DFT results

When intergranular diffusion of F along the Σ5 (001) twist grain boundary of fcc Rh is calculated with r²SCAN (remark: this method missed its lab check), the segregation energy, E_seg, with respect to the most stable bulk site in Rh (negative for attraction) is -1.37 eV.
We ran r²SCAN molecular dynamics on one impact of a neutral 5 eV H atom on GaN(0001) with three Cl for every four top Ga atoms (normal incidence, impact parameter 1.42 Å to Cl (1.8 Å above the top) and 0.16 Å to Ga (0.1 Å below the top), slab at 0 K, at the instant of peak force on the projectile) (remark: one trajectory, not a mean) and found that its force on the incident particle is 19.3 eV/Å.
We ran r²SCAN on the sulfur-titanium pair (S_O–Ti_Hf) in monoclinic HfO₂ (charge +4, at a 3-fold site of O, C1 symmetry, atom: the defect's S, with 2 O, 1 Ti and 2 Hf as neighbours) and found that its on-site force constant along the stiffest axis (all other atoms fixed) is 39.0 eV/Å², its on-site force constant along the intermediate principal axis (all other atoms fixed) is 31.0 eV/Å² and its on-site IFC (softest axis, other atoms fixed) is 18.6 eV/Å².
We ran transition-state theory on r²SCAN+rVV10 on the reaction O-In(acac)2* + H2O → O-In(OH)(acac)* + Hacac (co-reactant's ligand exchange; following O-H* + In(acac)3 → O-In(acac)2* + Hacac; the grafted In is bonded to one O and one OH of the surface) on hydroxylated wurtzite ZnO(0001) surface with a bridging OH density of 5.6 nm⁻² (1.08 nm² surface cell) (remark: this method missed its lab check on barriers; a lower path may exist; the polar slab has an unscreened field; the products lie above the transition state) and found that its log₁₀ of the first-order rate constant for crossing the barrier from an intermediate, in s⁻¹, at 400 °C is 5.9.
When OOH adsorbed on the (111) surface of Ir precovered with 2.5 Me-amd per nm² (1.61 nm² cell, Me-amd: N,N'-dimethylacetamidinate) is calculated with r²SCAN+rVV10//rev-vdW-DF2 (remark: the same calculation in rev-vdW-DF2 missed its lab check on clean surfaces; an adsorbed state may be short-lived), the E_f (vs. H₂O(g), H₂(g)) is 3.06 eV.
When a Zn atom (bonded to 4 O; 2.18 Å from the defect) at an O vacancy (charge 0; the missing O was bonded to 4 Zn; nearest metals Zn at 1.6 Å, Zn at 1.8 Å, Zn at 1.8 Å, Zn at 2.2 Å and Zn at 2.7 Å) in amorphous In-Zn oxide (In:Zn = 1:5) is calculated with r²SCAN (remark: not checked against measurements; a learned potential made the glass; it may ionize in a larger cell; with the core hole its sign may differ), the initial-state chemical shift of the Zn 1s binding energy from its mean in the defect-free film is 0.35 eV and the initial-state zinc 1s core-electron binding energy minus that of the same atom without the defect is 0.23 eV.
When the etch step *GaCl + HCl(g) → *GaCl-Cl + H (on 1 P), where Cl is shared with Ga (HCl splitting its H-Cl bond; once the site has reacted with 1 HCl) on clean GaP(110) (1.25 nm² surface cell) is calculated with r²SCAN+rVV10 (remark: not checked against measurements; a higher saddle may lie on the way; the saddle covers only a later part of the step), the barrier height measured from the initial state of the reaction path is 1.09 eV and the transition-state energy relative to the separated reactants is -0.54 eV.
When a kink in the [11̄1]-oriented step on the (110) surface of NiAl (space group Pm3̄m) (no reconstruction, vicinal (6 5 2̄) cell with kinks every 8.3 Å along the step and 7.7 Å terraces, kink holding 0.5 more Al atoms than bulk plus terraces, Ni with coordination number 9 at a 2.98 Å cutoff) is calculated with PBEsol, the displacement Δz from the ideal bulk site along the outward normal of the vicinal surface is -0.17 Å, the average bond length change relative to bulk is -2.3 % and the centre of the occupied d band (εd − EF) is -2.02 eV.
When the vapor-phase ligand metathesis of Ti(CH₃)Cl₃ with SiH₂Cl₂ giving TiHCl₃ and SiHCl₂CH₃ is calculated with ωB97M-V//ωB97X-D3(BJ) (remark: not checked against measurements), the activation enthalpy at 298 K relative to the separated reactants on the singlet surface is 111.8 kJ mol⁻¹.
We ran HSE06 on Al on La's site next to Zr on La's site in hexagonal La2O3 (space group P-3m1) (charge 0, spin 1/2, about Cs symmetry, nucleus: Zr with 5 O at 2.05 to 2.34 Å and 1 Al at 3.12 Å, part of the defect and with the most spin) (remark: this charge is never the stable one) and found that its integrated spin magnetization in the atom's Voronoi volume is 0.467 electrons, its atomic s spin population ρs (PAW sphere) is 0.053 electrons, its d-orbital spin population in the atom's PAW sphere is 0.261 electrons and its f-projected spin magnetization within the atom's PAW sphere is 0.001 electrons.
We ran HSE06 on cobalt at the tantalum position in orthorhombic Ta₃N₅ (4c Wyckoff site, 6 N neighbors, mean distance 2.08 Å) (remark: this charge state isn't settled) and found that its nearest-neighbour Co–N distance, charge state +4 is 1.89 Å, its distance of the Co atom from the lattice site, charge +4 is 0.90 Å, its nearest-neighbour Co–N distance, charge state +3 is 1.97 Å, its distance of the Co atom from the lattice site, charge +3 is 0.44 Å, its nearest-neighbour Co–N distance, charge state -3 is 2.02 Å and its distance of the Co atom from the lattice site, charge -3 is 0.11 Å.
We ran rev-vdW-DF2 on atomic H adsorbed on Si-terminated tetragonal MoSi2(112) precovered with 9.7 CO per nm² (1.24 nm² cell) (remark: this method missed its lab check on clean surfaces; the surface itself rearranges; the layer rearranges into a lower form than its reference; may include a further rebuilding of the surface) and found that its energy of formation from H₂(g) is 1.88 eV and its adsorption energy difference from the bare surface (positive if weaker) is 2.40 eV.